Al(111) clean surface, reaction Et* → CH2=CH2* + H* (ligand's decomposition on a metal; following C2H6 → Et* + H), 1.10 nm² cell | r²SCAN+rVV10 | TS bond length of the C–H bond that is cleaved: 1.89 angstrom | lower bound on the TS imaginary frequency: 407 1/cm
otherwise clean AlAs(110) surface, reaction CH3* + H* → CH4(g) (recombinative desorption) at two top atoms that face each other across a trough (Al-CH3 and As-H), 1.36 nm² cell | r²SCAN+rVV10 | TS bond length of the new C-H bond: 1.54 angstrom | TS bond length of the scissile Al-C bond: 2.11 angstrom | TS bond length of the scissile As-H bond: 1.81 angstrom | TS imaginary frequency (lower bound): 1189 1/cm